B2 iron monoaluminide, Cr dopant on an Al site (Cr<sub>Al</sub>), 1 out of 16 | r2SCAN meta-GGA (remark: doubtful) | average DOS within approximately ±0.4 eV of the Fermi level: 0.599 states/eV per atom | DOS spin polarization near E<sub>F</sub>: -37.28 % | total magnetic moment per cell: 12.05 μ_B | highest spin moment of any atom: 2.134 μ_B
BaAg2Ge2 (space group I4/mmm), (100) surface, 6.8 Å film | DFT (PBEsol) | average DOS within approximately ±0.2 eV of the Fermi level: 0.508 states/eV per atom